{"compound": "Br₂GeIRb", "space_group": "#123", "method": "MS2", "direction-averaged hole mass m_h (harmonic mean) [mₑ]": 0.064}
{"compound": "MoN₂Nb", "space_group": "#187", "system": "-1% isotropic strain within the (0001) plane", "method": "PW91", "D(E) averaged from about 0.2 eV below to about 0.2 eV above E_F [states/eV per atom]": 0.487, "average electron speed at the Fermi level [10⁵ m/s]": 3.689, "strain energy E_s [meV/atom]": 4.199, "mean in-plane stress σ_∥ (positive = tensile) [GPa]": -6.534}
{"compound": "GeSi₁₁", "space_group": "#115", "system": "+3.6% isotropic strain within the (001) plane", "method": "DFT-PBE", "cell parameter a [Å]": 4.023, "c-axis lattice parameter [Å]": 16.00, "density [g/cm^3]": 2.446, "mean distance to the closest neighbouring atom [Å]": 2.410, "distance from silicon to the closest atom in its first coordination shell [Å]": 2.405, "distance from Si to its farthest first-shell neighbor [Å]": 2.442}
{"compound": "Ge₄S₅Te₃", "space_group": "#8", "method": "DFT-PBEsol", "formation enthalpy [eV per atom]": -0.14}
{"compound": "gaspéite (CNiO₃)", "system": "-0.5% isotropic strain within the (0001) plane", "method": "DFT-PBEsol", "theoretical band-gap energy [eV]": 1.46}
{"compound": "HfTe₄W", "space_group": "#187", "system": "at 4 GPa", "method": "DFT-PBE", "D(E) averaged from about 0.2 eV below to about 0.2 eV above E_F [states/eV per atom]": 0.318}
{"compound": "STeZn₂", "space_group": "#115", "system": "-2% isotropic strain within the (001) plane", "method": "DFT-PBE", "remark": "without LO-TO splitting", "maximum zone-center phonon frequency (no LO-TO splitting) [cm⁻¹]": 260}
{"compound": "LaO₃Y", "space_group": "#156", "method": "DFT-PBEsol", "formation enthalpy [eV per atom]": -3.52}